First-principles data

At the LAK on r²SCAN geometries level, an O atom (bonded to 2 Ga and 1 Zn at 1.84 to 1.94 Å) in amorphous InGaZnO4 cooled from the melt at 3 K/ps (defect-free, quenched sample 2) (remark: such values missed their lab check; a learned potential made the glass; the sign means little, as η is near 1) shows a C_Q(¹⁷O) of -4.41 MHz.